formula & space group & system & method & result \\
\hline
FeTl3 & P42/mnm & - & DFT (PBEsol) & frequency of the lowest Γ-point optical mode (negative values denote imaginary frequencies) 21.56 cm^-1 \\
CaLaZnNbO6 & P1 & - & DFT (PBEsol) & frequency of the lowest Γ-point optical mode (negative values denote imaginary frequencies) 42.56 cm^-1; one-third of the trace of the high-frequency dielectric tensor 5.171; direction-averaged n(0) 2.274 \\
VNO5 & P4/nmm & - & r2SCAN+D3(BJ) & frequency of the lowest Γ-point optical mode (negative values denote imaginary frequencies) -148.7 cm^-1 \\
ZrTiNbN3 (zirconium titanium niobium nitride) & Imm2, #44 & - & DFT (PBEsol) & frequency of the lowest Γ-point optical mode (negative values denote imaginary frequencies) 119.2 cm^-1 \\
PbZn4S4Te & R3m, #160 & - & PET-MAD-S 1.6 (machine-learned potential) & frequency of the lowest Γ-point optical mode (negative values denote imaginary frequencies) 13.05 cm^-1 \\
Ti-Ag-Al compound TiAgAl5 & P4/mmm, #123 & - & DFT (PBEsol) & frequency of the lowest Γ-point optical mode (negative values denote imaginary frequencies) 111.0 cm^-1; phonon resistivity ρph perpendicular to c at T = 300 K 26.83 uOhm cm; phonon-limited resistivity along the c axis at 300 K 34.91 uOhm cm; λe-ph 0.400; electronic MFP λe (T = 300 K) 6.603 nm \\
Ga3B2NAs4 & R3m, #160 & - & MACE-MPA-0 (machine-learned potential) & frequency of the lowest Γ-point optical mode (negative values denote imaginary frequencies) 42.64 cm^-1 \\
B2NAs & P-4m2, #115 & - & DFT (PBEsol) & frequency of the lowest Γ-point optical mode (negative values denote imaginary frequencies) 305.2 cm^-1 \\
Sr2ZnO3 & Pnma & +1% biaxial strain in the (100) plane & DFT (r2SCAN) & frequency of the lowest Γ-point optical mode (negative values denote imaginary frequencies) 59.00 cm^-1; one-third of the trace of the high-frequency dielectric tensor 3.771; direction-averaged n(0) 1.942 \\
Cu2TeCl6 & R-3, #148 & - & r2SCAN+D3(BJ) & frequency of the lowest Γ-point optical mode (negative values denote imaginary frequencies) 57.15 cm^-1 \\
alpha-O & C2/m, #12 & at 4.5 GPa & rVV10 & frequency of the lowest Γ-point optical mode (negative values denote imaginary frequencies) 196.4 cm^-1 \\
NbSi3C3Sn & Pm, #6 & - & DFT (PBEsol) & frequency of the lowest Γ-point optical mode (negative values denote imaginary frequencies) 102.7 cm^-1 \\